{"compound": "water-induced Si–Ge bond scission in aqueous SiH₂(GeH₃)-GeH₃ (a molecular model of SiGe)", "system": "2 further explicit waters, in pure water, direct path with no adduct", "method": "r2SCAN-D4/SMD//B3LYP-D4", "remark": "this method missed its lab check; rough, as its top isn't a saddle; ωB97M-V's barriers for Ge and SiGe are far above those from measured etch rates", "largest free energy barrier at 25 °C measured from the reactants or any preceding minimum [kJ/mol]": 125.9, "log10 of the reaction rate per bond in 1/s from the Eyring equation for pure water at 25 °C": -9.3}
{"compound": "hydroxylated m-HfO₂(001) surface with 7.6 nm⁻² of bridging OH", "system": "reaction O-Zr(NMe2)3* + H2O → O-Zr(NMe2)2(OH)* + HNMe2 (co-reactant's ligand exchange; following O-H* + Zr(NMe2)4 → O-Zr(NMe2)3* + HNMe2; the grafted Zr is bonded to two O and one OH of the surface), 1.06 nm² cell", "method": "transition-state theory on rev-vdW-DF2//r2SCAN+rVV10", "remark": "r2SCAN+rVV10 missed its lab check on barriers; a higher saddle may lie on the way; a lower path may exist; the barrier may be largely the molecule's release from another site", "log10 surface reaction rate constant (s⁻¹, from the adsorbed state, 300 °C)": 7.9, "log10 surface reaction rate constant (s⁻¹, from the adsorbed state, 400 °C)": 8.7}
{"compound": "reaction Ni(iPr-dad)2(g) + 2 SiH3CH3(g) → NiSi2(s) + 2 iPr-dad(g) + C2H2(g) + 5 H2(g)", "system": "iPr-dad: 1,4-diisopropyl-1,4-diazabutadiene", "method": "rev-vdW-DF2", "remark": "this method missed its lab check, putting depositions too far uphill", "ZPE-uncorrected reaction energy (electronic energies only) [eV]": 3.41, "Gibbs free energy change at 200 °C for gaseous reactants and products each at 1 bar [eV]": -0.37, "Gibbs free energy change at 300 °C for gaseous reactants and products each at 1 bar [eV]": -1.03, "Gibbs free energy change at 400 °C for gaseous reactants and products each at 1 bar [eV]": -1.71}
{"compound": "adsorbate-free Al (111) facet", "system": "N atom (bonded to 2 C and Hf; one of 2 alike) of intact adsorbed HfCp(NMe2)3, coverage 0.91 per nm²", "method": "r2SCAN ΔSCF on r2SCAN+rVV10 geometries", "remark": "its lab check passed, but had no case like this; the hole is probably overscreened in this small cell; a charge-transfer final state, so the main line may lie higher", "N 1s BE (vs. E_F, one-point calibration to experiment) [eV]": 399.39}